Formula  Case  Method  Remark  C_Q(¹⁷O) [MHz]
amorphous InGaZnO4 (cooled at 3 K/ps)  O atom (bonded to 1 In, 2 Ga and 1 Zn; 3.35 Å from the defect) at interstitial H (charge +1; as a hydroxyl; nearest metals Ga at 2.3 Å, In at 2.5 Å, In at 2.8 Å, In at 3.1 Å and Zn at 3.2 Å)  HSE06 on r2SCAN geometries  such values missed their lab check; a learned potential made the glass; the sign means little, as η is near 1  2.02